{"compound": "(110) Pr2PdGa7 surface", "space_group": "No. 115", "method": "PBEsol", "surface energy [J/m2]": 1.0}